Simulation summary

Compound, Space group, Case, Theory, Remark, Result
Y2Sb, Pnma, "(110) surface, d_slab = 7.6 Å", AM05, doubtful: it includes the strain energy of another functional's geometry, surface energy per unit area 1.12 J/m²
ZrNiCuSi2, I-4m2, -, PBEsol+DMFT, -, maximum long-time d-shell magnetic moment in the paramagnetic phase 0.018 μB; maximum equal-time d-shell moment 0.949 μB; QP mass enhancement 1.056
La2ZnCrO6, R-3, "Ga_Zn, 1-in-4 replacement", r2SCAN0, -, calculated energy of the lowest unoccupied state relative to the highest occupied state 2.768 eV; net spin magnetisation per cell 9 μB; largest single-site spin moment (m_max) 2.559 μB
Nb3VRh4In2, Amm2, -, DFT-HSE06, -, "E_mix (ref. V2Rh2In and Nb2Rh2In, both I4/mmm) 18.12 meV per atom"
TiSe2, Fd-3m, "(001) surface, d_slab = 12.6 Å", r2SCAN+SOC, -, electron affinity (EA) 5.58 eV
In2Sb2S3Te3, Pm, -, HSE06+D3(BJ), -, calculated Eg 0.00 eV
TiRuCoAl, F-43m, "(110) surface, d_slab = 6.3 Å", r2SCAN+rVV10, "doubtful: the k-mesh, or the interpolation on it, may be too coarse", N(E) within ~0.2 eV of EF 0.732 states/eV per atom
Ba4Cu4P2SbAs, Imm2, -, PET-MAD-S 1.6 (machine-learned potential), -, incompressibility 55 GPa
HfCoNiGa, F-43m, "(110) surface, d_slab = 4.2 Å", DFT-r2SCAN, -, magnetization M 0.15 μ_B/atom
Mg3ZnAl, C2/m, -, PET-OMat-S (machine-learned potential), -, average volume per atom 20.3 Å³ per atom
ScCo4Al8, Immm, "Hg_Al (next to 5 Al, 4 Co and 1 Sc), 1-in-16 replacement", r2SCAN+SOC, doubtful: it includes the strain energy of another functional's geometry, energy of substitution 1.29 eV
TiCo2Al3, P4/mmm, -, DFT-r2SCAN, -, enthalpy of formation -0.50 eV/atom